Computed values

Within HSE06+rVV10 on r²SCAN+rVV10 geometries, one Al atom on free-standing nanoporous graphene with a F-terminated one-ring pore (6 C atoms removed, 6 rim atoms each bonded to one F) (remark: the same calculation in r2SCAN+rVV10 missed its lab check; a lower state that displaces an atom of the sheet isn't counted) is found to have an adsorption energy at the most stable site, relative to the isolated atom (positive = bound) of 1.00 eV and a lowest-energy-site energy with respect to an adatom on the pristine monolayer of 0.13 eV.
the gas-phase ion-pair dissociation e⁻ + SiHF3 → SiHF2⁺ + F⁻ + e⁻ was studied in ωB97M-V//ωB97X-D3(BJ) (remark: not checked against measurements), where its thermochemical onset at 0 K equals 11.93 eV.
Within r²SCAN on r²SCAN+rVV10 geometries, a Ga atom (in C2H6Ga; bonded to 2 C, and to Si of the surface) of the adsorbed product of the step Si-H* + GaMe3 → Si-GaMe2* + CH4 on hydrogen-passivated Si(100)-2×1 surface with a single H on every dimer atom (coverage 0.85 per nm²) (remark: the product may have lower forms) is found to have an initial-state Bader charge of Ga (no core hole) of 0.96 e, a Bader charge of Ga with the core hole (hole charge included) of 0.87 e and an extra electrons in the adsorbate's Bader volumes with the core hole relative to the ground state (overestimate of charge transfer) of 0.73.
Sc-doped rutile TiO2 with 2 Sc replacing Ti and 1 O vacancy per 8 formula units (lowest arrangement found, stress-free, space group Imm2) was studied in r²SCAN+rVV10 (remark: not checked against measurements), where its average Ti–ligand bond length equals 1.913 Å, its shortest nearest-neighbour bond length at Ti sites equals 1.762 Å, its ECN of Ti equals 5.2, its maximum displacement of titanium atoms from their ideal sites equals 0.41 Å, its average Sc–ligand bond length equals 2.101 Å and its shortest nearest-neighbour bond length at Sc sites equals 2.078 Å.